Simulation summary

According to DFT (r2SCAN), orthorhombic Y2Sn [No. 62] has a DOS at the Fermi level (SOC included) of 0.48 per eV per atom.

According to DFT (r2SCAN), orthorhombic WMnCo [No. 74] has a cell volume per atom of 12 Å³/atom.